Calculations on InMn2B2 (space group Cmmm) with BEEF-vdW yield a volume of 10.6 Å³ per atom. Calculations on V3Si2Ge4 (space group C2) with MACE-MPA-0 (machine-learned potential) yield a volume of 13.9 Å³ per atom. With HSE, we obtain for SnSc2 (space group P6_3/mmc) (remark: without LO-TO splitting) a top optical phonon of 247 cm⁻¹. With SevenNet-l3i5 (machine-learned potential), we obtain for BiNaRbKF6 (space group F-43m) a lowest optical phonon at the zone centre (negative if imaginary) of -79.71 cm⁻¹. With HSE, we obtain for VGeO4 (space group I-4) a largest spin moment on one atom of 0.798 μB. Calculations on MgVRu2 (space group P4/mmm) with r²SCAN yield a resistivity from phonons at 300 K (in the basal plane) of 13.06 μΩ cm, a resistivity from phonons at 300 K (along c) of 37.17 μΩ cm, an electron-phonon coupling constant λ of 0.465 and an electrons' mean free path at 300 K of 7.397 nm. With DFT-LDA, we obtain for Au2HfSr (space group P4/mmm) (remark: doubtful) a mean Fermi velocity of 3.910 10⁵ m/s. Calculations on Tl2Lu2SSe3 (space group P3m1) with vdW-DF (remark: doubtful: it includes the strain energy of another functional's geometry) yield an energy of formation of -1.48 eV per atom.